Compound  Symmetry  Case  Functional  Result
Ag1 O4 Ru1  I4_1/a  -  r2SCAN+DMFT at 600 K with no U on the anions  DMFT-calculated reflectivity R at λ = 633 nm 35 %; theoretical paramagnetic-state gap in the dynamical mean-field theory calculation of optical properties 0.0 eV
O4 V1 Zr1  C2/m  double counting: following, bands: r2scan, kelvin: 600, wavelength: 633  r2SCAN+DMFT at 600 K with no U on the anions  DMFT-calculated reflectivity R at λ = 633 nm 14 %; DMFT absorption coefficient at 633 nm 1.1 per μm; threshold energy hν for an absorption coefficient of 5 per μm (insulator, DMFT) 3.7 eV; solar-weighted absorptance of a 200 nm layer from dynamical mean-field theory 30.5 %